Calculations on Fe on Si's site in HfSiO4 in I41/amd with HSE06 yield a nearest-neighbour distance d_NN of Fe (neighbour: O), charge -1 of 1.81 Å, a displacement of Fe from the lattice site in charge state -1 of 0.00 Å, a nearest-neighbour distance d_NN of Fe (neighbour: O), charge -2 of 1.88 Å and a displacement of Fe from the lattice site in charge state -2 of 0.00 Å.
With HSE06, we obtain for the point defect Fe(i) in YAG (Y3Al5O12) in Ia-3d, #230 a nearest-neighbour distance d_NN of Fe (neighbour: O), charge +4 of 1.74 Å, a nearest-neighbour distance d_NN of Fe (neighbour: O), charge +3 of 1.77 Å, a nearest-neighbour distance d_NN of Fe (neighbour: O), charge +2 of 1.82 Å, a nearest-neighbour distance d_NN of Fe (neighbour: O), charge +1 of 1.85 Å, a nearest-neighbour distance d_NN of Fe (neighbour: O), charge 0 of 2.11 Å and a nearest-neighbour distance d_NN of Fe (neighbour: O), charge -1 of 1.85 Å.
With HSE06, we obtain for the point defect Fe(Zr) in HfZrO4 in P-1, #2 (alloy with ordered site occupancies) (remark: this charge state isn't settled) a nearest-neighbour distance d_NN of Fe (neighbour: O), charge -2 of 2.08 Å and a displacement of Fe from the lattice site in charge state -2 of 0.08 Å.
Calculations on the point defect Fe(i) in ferroelectric orthorhombic HfO2 with DD-RSH-CAM yield a nearest-neighbour distance d_NN of Fe (neighbour: O), charge +6 of 1.80 Å, a nearest-neighbour distance d_NN of Fe (neighbour: O), charge +3 of 1.88 Å, a nearest-neighbour distance d_NN of Fe (neighbour: O), charge +2 of 1.93 Å, a nearest-neighbour distance d_NN of Fe (neighbour: O), charge +1 of 1.95 Å, a nearest-neighbour distance d_NN of Fe (neighbour: O), charge 0 of 1.93 Å and a nearest-neighbour distance d_NN of Fe (neighbour: O), charge -2 of 2.09 Å.